Relaxed structures from a DFT study of interstitial Mn in Ga7AlAs8 (F-43m)

They can include metastable forms and reference structures, such as a clean host or a free molecule. Learned potentials proposed many of the starting structures, and made any amorphous part.

A periodic cell (Al4As32Ga28Mn, charge +2, net moment 5 μB), relaxed in DD-RSH-CAM:
65
Lattice="0 11.3396 0 -11.3396 0 0 0 0 11.3396" pbc="T T T"
Al -5.659 0.002 0.016
Ga -0.001 0.004 0.015
Ga -8.496 2.838 0.017
Ga -2.83 2.832 0.013
Ga -5.665 5.676 0.01
Al -0.003 5.671 0.02
Ga -8.501 8.513 0.003
Ga -2.828 8.517 0.009
As -7.08 1.413 1.416
As -1.408 1.427 1.432
As -9.932 4.248 1.409
As -4.233 4.276 1.418
As -7.061 7.12 1.41
As -1.419 7.087 1.416
As -9.895 9.945 1.419
As -4.239 9.938 1.42
Ga -8.497 5.685 2.743
Ga -8.495 0.018 2.847
Ga -2.828 0.011 2.841
Ga -11.332 2.837 2.845
Ga -5.587 2.774 2.772
Ga -2.826 5.682 2.846
Ga -5.643 8.52 2.837
Ga -0.068 8.595 2.765
As -7.029 4.228 4.23
As -1.429 4.24 4.249
As -9.966 7.146 4.218
As -7.056 9.949 4.238
As -9.944 1.396 4.263
As -4.24 1.415 4.274
As -4.233 7.105 4.256
As -1.417 9.944 4.274
Ga -5.666 0.011 5.682
Al -0.002 -0.001 5.691
Ga -8.504 2.744 5.684
Ga -2.831 2.838 5.684
Mn -8.517 5.678 5.688
Al -5.563 5.674 5.683
Ga -0.096 5.673 5.683
Ga -2.824 8.512 5.68
Ga -8.489 8.618 5.675
As -7.07 1.411 7.121
As -1.423 1.41 7.087
As -4.23 4.248 7.113
As -7.023 7.132 7.134
As -1.424 7.108 7.119
As -9.931 9.944 7.109
As -4.233 9.944 7.082
As -9.976 4.199 7.164
Ga -8.502 0.005 8.522
Ga -2.831 0.009 8.526
Ga -5.649 2.834 8.524
Ga -2.831 5.677 8.522
Ga -11.334 8.518 8.527
Ga -0.081 2.754 8.604
Ga -8.496 5.676 8.617
Ga -5.585 8.592 8.587
As -4.253 1.413 9.946
As -7.065 4.239 9.949
As -1.42 4.272 9.95
As -4.242 7.086 9.946
As -7.083 9.943 9.946
As -1.411 9.93 9.935
As -9.905 1.412 9.953
As -9.942 7.094 9.959
